DFT results

compound  symmetry  case  functional  remark  result  experimental value
rhombohedral AsAu₃H₃La₃Sb₂  R3  -  PET-MAD-S 1.6 (machine-learned potential)  -  shear modulus (Hill average) 29.10 GPa; Young's modulus (Hill average) 76.71 GPa; elastic constant C11 128.4 GPa; elastic constant C12 60.12 GPa; elastic constant C13 47.87 GPa; elastic constant C33 83.95 GPa  -
rhombohedral Ge₄Ni₂Ru  R3̄m  -  PET-OMat-S (machine-learned potential)  -  shear modulus (Hill average) 48.68 GPa; Young's modulus (Hill average) 130.2 GPa; elastic constant C11 177.0 GPa; elastic constant C12 130.7 GPa; elastic constant C13 81.69 GPa; elastic constant C33 258.4 GPa  -
triclinic Ge₄Pt₂Ta₃Zr  P1̄  -  PET-OMAD-S (machine-learned potential)  -  shear modulus (Hill average) 32.57 GPa; Young's modulus (Hill average) 91.88 GPa; highest zone-centre vibration of the computed cell 287.5 cm⁻¹; energy relative to the Cm order -3.593 meV/atom; Poisson's ratio (Hill average) 0.410; longitudinal speed of sound in a polycrystal 4.029 km/s  -
orthorhombic Cd₃HgS₃Se  Amm2  -  Stillinger-Weber (force field)  -  shear modulus (Hill average) 34.13 GPa; Young's modulus (Hill average) 86.24 GPa; Poisson's ratio (Hill average) 0.264; longitudinal speed of sound in a polycrystal 4.286 km/s; transverse speed of sound in a polycrystal 2.429 km/s; elastic Debye temperature 272.9 K  -
rhombohedral ordered Hg₀.₂₅Cd₀.₇₅S  R3m  -  PET-OMat-S (machine-learned potential)  -  shear modulus (Hill average) 17.74 GPa; Young's modulus (Hill average) 47.83 GPa; elastic constant C11 82.15 GPa; elastic constant C12 40.36 GPa; elastic constant C13 35.12 GPa; elastic constant C33 86.38 GPa  -
trigonal Ag₂Al₃Cu₄Pt  P3m1  -  MACE-MPA-0 (machine-learned potential)  -  shear modulus (Hill average) 10.37 GPa; Young's modulus (Hill average) 30.03 GPa; elastic constant C11 128.5 GPa; elastic constant C12 97.78 GPa; elastic constant C13 62.86 GPa; elastic constant C33 168.0 GPa  -
orthorhombic FeO₃Y  Imma  -  MACE-MPA-0 (machine-learned potential)  -  shear modulus (Hill average) 60.77 GPa; Young's modulus (Hill average) 161.7 GPa; energy relative to the R-3c structure -14.11 meV/atom; Poisson's ratio (Hill average) 0.331; longitudinal speed of sound in a polycrystal 6.699 km/s; transverse speed of sound in a polycrystal 3.369 km/s  FeO3Y (Pnma): longitudinal speed of sound 6.9 km/s (single crystal), transverse speed of sound 4.1 km/s (single crystal, 298 K)
cubic HfIrSn  F4̄3m  -  PET-OMat-S (machine-learned potential)  -  shear modulus (Hill average) 19.18 GPa; Young's modulus (Hill average) 54.98 GPa; energy relative to the P-62m structure 10.95 meV/atom; Poisson's ratio (Hill average) 0.433; longitudinal speed of sound in a polycrystal 3.590 km/s; transverse speed of sound in a polycrystal 1.234 km/s  -
cubic MnS  Fm3̄m  -  HSE06 hybrid DFT  not the ground state  shear modulus (Hill average) 46.11 GPa; Young's modulus (Hill average) 117.4 GPa; elastic constant C11 147.6 GPa; elastic constant C12 55.60 GPa; elastic constant C44 46.16 GPa; largest spin moment on one atom 4.529 μB  C11 143 GPa (NaCl structure), C12 74 GPa (NaCl structure), C44 52 GPa (NaCl structure), ordered moment 5 μB (α, for Mn, low temperature, neutron diffraction)
trigonal BrRhS  P3m1  -  r²SCAN+rVV10  -  shear modulus (Hill average) 21.00 GPa; Young's modulus (Hill average) 53.78 GPa; elastic constant C11 135.5 GPa; elastic constant C12 36.86 GPa; elastic constant C13 19.75 GPa  -
tetragonal CoIrSc₂  P4/mmm  -  PET-OMat-S (machine-learned potential)  -  shear modulus (Hill average) 65.71 GPa; Young's modulus (Hill average) 170.1 GPa; elastic constant C11 225.6 GPa; elastic constant C12 86.69 GPa; elastic constant C13 97.62 GPa; elastic constant C33 228.0 GPa  -
monoclinic Cu₅MoNi  Cm  -  PET-OMat-S (machine-learned potential)  -  shear modulus (Hill average) 47.55 GPa; Young's modulus (Hill average) 130.3 GPa; Poisson's ratio (Hill average) 0.370; longitudinal speed of sound in a polycrystal 5.031 km/s; transverse speed of sound in a polycrystal 2.282 km/s; elastic Debye temperature 332.1 K  -
tetragonal N₄PScZn₂  I4̄  in the unit cell of Zn₂GaPN₄  MACE-MPA-0 (machine-learned potential)  -  shear modulus (Hill average) 62.07 GPa; Young's modulus (Hill average) 167.9 GPa; elastic constant C11 260.2 GPa; elastic constant C12 152.6 GPa; elastic constant C13 167.9 GPa; elastic constant C33 213.3 GPa  -
Sc2Co4SnGe  P4/nmm  on the lattice of Sc2Ir4SnGe  PET-OMat-S (machine-learned potential)  -  shear modulus (Hill average) 35.04 GPa; Young's modulus (Hill average) 90.03 GPa; elastic constant C11 103.3 GPa; elastic constant C12 54.21 GPa; elastic constant C13 58.20 GPa; elastic constant C33 82.72 GPa  -
orthorhombic Hg₂S₄TeZn₃  Imm2  -  PET-OMat-S (machine-learned potential)  -  shear modulus (Hill average) 21.46 GPa; Young's modulus (Hill average) 56.93 GPa; Poisson's ratio (Hill average) 0.326; longitudinal speed of sound in a polycrystal 3.789 km/s; transverse speed of sound in a polycrystal 1.924 km/s; elastic Debye temperature 221.2 K  -
trigonal HfS₆Ti₂  P3̄1m  -  r²SCAN+D3(BJ)  -  shear modulus (Hill average) 30.24 GPa; Young's modulus (Hill average) 73.38 GPa; elastic constant C11 157.5 GPa; elastic constant C12 31.68 GPa; elastic constant C13 9.63 GPa  -
trigonal Be₄Hg₂Se₃Te₃  P3m1  -  PET-OMat-S (machine-learned potential)  -  shear modulus (Hill average) 24.08 GPa; Young's modulus (Hill average) 62.37 GPa; elastic constant C11 77.12 GPa; elastic constant C12 29.36 GPa; elastic constant C13 33.63 GPa; elastic constant C33 120.0 GPa  -
rhombohedral BSe  R3m  -  rev-vdW-DF2  -  shear modulus (Hill average) 37.77 GPa; Young's modulus (Hill average) 90.72 GPa; elastic constant C11 247.6 GPa; elastic constant C12 38.92 GPa; elastic constant C13 7.49 GPa  -
hexagonal BeKP  P6₃/mmc  -  MACE-MPA-0 (machine-learned potential)  -  shear modulus (Hill average) 33.59 GPa; Young's modulus (Hill average) 82.53 GPa; elastic constant C11 136.9 GPa; elastic constant C12 27.21 GPa; elastic constant C13 12.91 GPa; elastic constant C33 89.26 GPa  -
In4BAs3Sb2  Cm  -  MACE-MPA-0 (machine-learned potential)  -  shear modulus (Hill average) 19.95 GPa; Young's modulus (Hill average) 52.94 GPa; Poisson's ratio (Hill average) 0.327; Vickers hardness (empirical estimate) 3.012 GPa; longitudinal speed of sound in a polycrystal 3.765 km/s; transverse speed of sound in a polycrystal 1.909 km/s  -
orthorhombic Ge₄HfV₆Zr  Amm2  -  PET-OMat-S (machine-learned potential)  -  shear modulus (Hill average) 62.20 GPa; Young's modulus (Hill average) 164.7 GPa; Poisson's ratio (Hill average) 0.324; longitudinal speed of sound in a polycrystal 5.568 km/s; transverse speed of sound in a polycrystal 2.842 km/s; elastic Debye temperature 379.8 K  -
cubic Au₇Pb  Fm3̄m  -  EAM (force field)  -  shear modulus (Hill average) 17.81 GPa; Young's modulus (Hill average) 51.09 GPa; elastic constant C11 141.1 GPa; elastic constant C12 125.2 GPa; elastic constant C44 30.18 GPa; Poisson's ratio (Hill average) 0.435  -
cubic AlMgNbRu  F4̄3m  -  PET-OMat-S (machine-learned potential)  -  shear modulus (Hill average) 66.34 GPa; Young's modulus (Hill average) 173.4 GPa; elastic constant C11 201.1 GPa; elastic constant C12 123.8 GPa; elastic constant C44 95.31 GPa; Poisson's ratio (Hill average) 0.307  -
monoclinic BiPdPt₂Te  P2₁/m  -  PET-OMat-S (machine-learned potential)  doubtful: it relaxed to a cell whose proportions differ from the given one's by over 8%  shear modulus (Hill average) 16.09 GPa; Young's modulus (Hill average) 43.66 GPa; Poisson's ratio (Hill average) 0.357; longitudinal speed of sound in a polycrystal 2.374 km/s; transverse speed of sound in a polycrystal 1.120 km/s; elastic Debye temperature 134.8 K  -
Hf4Si5Ge3  Cm  -  PET-OMat-S (machine-learned potential)  -  shear modulus (Hill average) 72.94 GPa; Young's modulus (Hill average) 181.2 GPa; Poisson's ratio (Hill average) 0.242; longitudinal speed of sound in a polycrystal 4.964 km/s; transverse speed of sound in a polycrystal 2.895 km/s; elastic Debye temperature 371.4 K  -
tetragonal Li₂SiTe₄Zn  I4̄2m  -  DFT (PBEsol)  -  shear modulus (Hill average) 11.25 GPa; Young's modulus (Hill average) 30.22 GPa; elastic constant C11 46.07 GPa; elastic constant C12 32.60 GPa; elastic constant C13 22.99 GPa  -
trigonal AlCo₇MoTa₃  P3m1  -  PET-OMat-S (machine-learned potential)  -  shear modulus (Hill average) 86.38 GPa; Young's modulus (Hill average) 229.3 GPa; elastic constant C11 381.4 GPa; elastic constant C12 150.6 GPa; elastic constant C13 148.9 GPa; elastic constant C33 338.2 GPa  -
rhombohedral Ca₂LaO₆Ta  R3̄  -  SevenNet-l3i5 (machine-learned potential)  -  shear modulus (Hill average) 58.02 GPa; Young's modulus (Hill average) 149.8 GPa; elastic constant C11 219.3 GPa; elastic constant C12 99.40 GPa; elastic constant C13 68.07 GPa; elastic constant C33 178.4 GPa  -
monoclinic Ag₃AsCd₂O₆  C2/m  -  MACE-MPA-0 (machine-learned potential)  -  shear modulus (Hill average) 28.73 GPa; Young's modulus (Hill average) 78.58 GPa; Poisson's ratio (Hill average) 0.368; longitudinal speed of sound in a polycrystal 4.535 km/s; transverse speed of sound in a polycrystal 2.074 km/s; elastic Debye temperature 282.8 K  -
cubic Ge₂Ir  Fm3̄m  -  MACE-MPA-0 (machine-learned potential)  -  shear modulus (Hill average) 25.61 GPa; Young's modulus (Hill average) 72.69 GPa; elastic constant C11 176.7 GPa; elastic constant C12 136.5 GPa; elastic constant C44 30.14 GPa; Poisson's ratio (Hill average) 0.419  -
tetragonal CRuY₂Zn  P4/mmm  -  PET-OMat-S (machine-learned potential)  -  shear modulus (Hill average) 56.99 GPa; Young's modulus (Hill average) 144.9 GPa; elastic constant C11 202.7 GPa; elastic constant C12 24.74 GPa; elastic constant C13 45.57 GPa; elastic constant C33 353.2 GPa  -
monoclinic Mo₂Ni₈Rh  C2/m  -  MACE-MPA-0 (machine-learned potential)  -  shear modulus (Hill average) 94.18 GPa; Young's modulus (Hill average) 247.3 GPa; Poisson's ratio (Hill average) 0.313; longitudinal speed of sound in a polycrystal 6.008 km/s; transverse speed of sound in a polycrystal 3.136 km/s; elastic Debye temperature 455.6 K  -